First-principles data

r2SCAN+D3(BJ) predicts that a 2D slab of hafnium tin selenide (Hf2SnSe6) in P-31m (1L) has a CBM depth below vacuum of 5.62 eV.
HSE06 gives a slab model of the (100) surface of barium zirconium nitride (BaZrN2) (around 10 angstroms thick, outermost barium swapped out for lead) a CBM depth below vacuum of 2.34 eV.
HSE06 predicts that In3BAs2Sb2 (010) in Cm (4.2 Å thick) has a CBM depth below vacuum of 3.62 eV.
MS0 gives a (11-20) slab of potassium sodium mercury arsenide (K2Na2HgAs2) in R-3m (8.0 Å thick) a CBM depth below vacuum of 2.39 eV.